Calculated properties

LaCuS2 (R-3m) was studied in HSE, where its computed electronic band gap equals 3.3 eV. MnIr3 (Pm-3m) was studied in r²SCAN+SOC, where its computed electronic band gap equals 0.0 eV.